First-principles data

crystal, system, method, remark, +1/-1 CTL relative to the In0.5Ga0.5As VBM [eV], (+1/-1) charge transition level below the CBM of In0.5Ga0.5As [eV], "E_t − E_v (+1/-1), a-Al2O3 [eV]", "E_c − E(+1/-1), amorphous Al2O3 [eV]"
missing As atom near the interface of an Al2O3 film on In0.5Ga0.5As(110), "0.6 Å into the In0.5Ga0.5As from interface 1, the upper (110) face of In0.5Ga0.5As against Al2O3, at a site bonded to 1 Al + 2 Ga + 1 In", hybrid DFT (HSE06), one site in one model; includes a wider rearrangement of the stack; not converged with the cell's size; this method missed its lab check, 0.36, 0.16, 4.46, 0.98